DFT results

DFT-r2SCAN predicts that monoclinic Li3AgNp2S6 in C2/m has a band centre from the valence band top (filled shells, S 3p) of -2.86 eV.
r2SCAN+rVV10 predicts that orthorhombic Tl2BaI4 in Cmmm has a band centre from the valence band top (filled shells, I 5p) of -1.81 eV.